Computed values

ωB97M-V/SMD//B3LYP-D4 predicts that the first transition state in the aqueous oxidation of the Si-H bond of Si(SiH3)2(OH)-H (a cluster model of silicon) by H2O2 (3 further explicit waters, etchant at 1 mol/L, multistep oxidation; at this point: Si-O forms and 3 H transfers) has a Si-H WBO (bond to leaving group) of 0.75, an intrinsic atomic orbital partial charge on the central silicon atom of 0.77 e, an IAO charge on the leaving H of -0.28 e and a Si-O Wiberg bond order (forming bond) of 0.40.
ωB97M-V/SMD//B3LYP-D4 gives the first transition state in the aqueous oxidation of the Si-H bond of SiHF2-H by H2O2 (3 further explicit waters, etchant at 1 mol/L, multistep oxidation; at this point: Si-O forms and H transfer) a Si-H WBO (bond to leaving group) of 0.86, an intrinsic atomic orbital partial charge on the central silicon atom of 1.46 e, an IAO charge on the leaving H of -0.23 e and a Si-O Wiberg bond order (forming bond) of 0.35.
ωB97M-V/SMD//B3LYP-D4 predicts that the second transition state in the aqueous cleavage of the Si-H bond of Si-H at a corner of a ten-atom cage cut from silicon and capped with H, as on a (111) face (a cluster model of silicon) by OH⁻ (3 further explicit waters, etchant at 1 mol/L, associative path; at this point: Si-H breaks and 2 H transfers) has a Si-H WBO (bond to leaving group) of 0.21, an intrinsic atomic orbital partial charge on the central silicon atom of 0.54 e and an IAO charge on the leaving H of -0.34 e.
ωB97M-V/SMD//B3LYP-D4 gives the first transition state in the aqueous cleavage of the Si-H bond of Si(OSiH3)2(SiH3)-H (a cluster model of silicon's native oxide) by HF2⁻ (3 further explicit waters, etchant at 1 mol/L, associative path; at this point: Si-O forms and H transfer) a Si-H WBO (bond to leaving group) of 0.87, an intrinsic atomic orbital partial charge on the central silicon atom of 1.21 e, an IAO charge on the leaving H of -0.19 e and a Si-O Wiberg bond order (forming bond) of 0.31.
ωB97M-V/SMD//B3LYP-D4 gives the intermediate in the aqueous cleavage of the Si-H bond of Si(SiH3)3-H (a cluster model of silicon) by HO2⁻ (keeping its O-O bond) (3 further explicit waters, etchant at 1 mol/L, associative path; at this point: adduct) a Si-H WBO (bond to leaving group) of 0.74, an intrinsic atomic orbital partial charge on the central silicon atom of 0.20 e, an IAO charge on the leaving H of -0.26 e and a Wiberg index of the Si–O bond just formed of 0.29.
ωB97M-V/SMD//B3LYP-D4 predicts that the transition state in the aqueous cleavage of the Si-H bond of Si(BH3⁻)(SiH3)(OH)-H (a cluster model of silicon with boron) by HF2⁻ (3 further explicit waters, etchant at 1 mol/L, direct path with no adduct; at this point: Si-F forms, Si-H breaks and H transfer) (remark: continuum solvation is poor at so high a charge) has a Si-H WBO (bond to leaving group) of 0.30, an intrinsic atomic orbital partial charge on the central silicon atom of 1.08 e, an IAO charge on the leaving H of -0.30 e and a Si-F Wiberg bond order (forming bond) of 0.40.
ωB97M-V/SMD//B3LYP-D4 gives the first transition state in the aqueous oxidation of the Si-H bond of Si(SiH3)(OH)2-H (a cluster model of silicon) by peracetic acid (3 further explicit waters, etchant at 1 mol/L, multistep oxidation; at this point: Si-O forms and 3 H transfers) a Si-H WBO (bond to leaving group) of 0.82, an intrinsic atomic orbital partial charge on the central silicon atom of 1.21 e, an IAO charge on the leaving H of -0.22 e and a Si-O Wiberg bond order (forming bond) of 0.36.
ωB97M-V/SMD//B3LYP-D4 gives the intermediate in the aqueous cleavage of the Si-H bond of Si(GeH3)(SiH3)2-H (a cluster model of SiGe) by HF (3 further explicit waters, etchant at 1 mol/L, associative path; at this point: adduct) a Si-H WBO (bond to leaving group) of 0.90, an intrinsic atomic orbital partial charge on the central silicon atom of 0.42 e, an IAO charge on the leaving H of -0.15 e and a Wiberg index of the Si–F bond just formed of 0.30.
ωB97M-V/SMD//B3LYP-D4 gives the first intermediate in the aqueous cleavage of the Si-H bond of Si(SiH3)(NH2)(OH)-H (a cluster model of silicon with nitrogen) by HF2⁻ (3 further explicit waters, etchant at 1 mol/L, associative path; at this point: adduct) a Si-H WBO (bond to leaving group) of 0.86, an intrinsic atomic orbital partial charge on the central silicon atom of 1.24 e, an IAO charge on the leaving H of -0.21 e and a Wiberg index of the Si–F bond just formed of 0.46.
ωB97M-V/SMD//B3LYP-D4 gives aqueous Si(OH)-H on an edge of a ten-atom cage cut from silicon and capped with H, as on a (100) face (before any attack on the bond shown by the dash) a Si-H WBO (bond to leaving group) of 0.90, an intrinsic atomic orbital partial charge on the central silicon atom of 0.74 e, an IAO charge on the leaving H of -0.15 e, a HOMO eigenvalue of -9.195 eV and a lowest unoccupied molecular orbital (LUMO) energy (state may be diffuse) of 0.374 eV.
ωB97M-V/SMD//B3LYP-D4 predicts that the first transition state in the aqueous cleavage of the Si-H bond of Si(SiH3)3-H (a cluster model of silicon) by HF2⁻ (3 further explicit waters, etchant at 1 mol/L, associative path; at this point: Si-F forms and 2 H transfers) has a Si-H WBO (bond to leaving group) of 0.92, an intrinsic atomic orbital partial charge on the central silicon atom of 0.25 e, an IAO charge on the leaving H of -0.13 e and a Si-F Wiberg bond order (forming bond) of 0.17.
ωB97M-V/SMD//B3LYP-D4 predicts that the second transition state in the aqueous oxidation of the Si-H bond of Si(OSiH3)3-H (a cluster model of silicon's native oxide) by H2O2 with HCl (3 further explicit waters, etchant at 1 mol/L, its parts already together, multistep oxidation; at this point: H-O forms, Si-H breaks and O-O breaks) has a Si-H WBO (bond to leaving group) of 0.61, an intrinsic atomic orbital partial charge on the central silicon atom of 1.67 e and an IAO charge on the leaving H of -0.21 e.